We ran r2SCAN meta-GGA on an In atom (bonded to 6 O; 3.35 Å from the defect) at an O vacancy holding two H (charge 0; as two H on metals; the missing O was bonded to 2 In, 1 Ga and 1 Zn; nearest metals Ga at 1.7 Å, Zn at 2.0 Å, In at 2.2 Å, In at 2.6 Å and Zn at 3.3 Å) in amorphous InGaZnO4 (cooled at 3 K/ps) (remark: not checked against measurements; a learned potential made the glass; with the core hole its sign may differ) and found that its initial-state In 1s binding-energy shift (relative to its element's mean in the defect-free film) is -0.10 eV and its initial-state In 1s binding-energy shift (relative to the same atom without the defect) is 0.07 eV.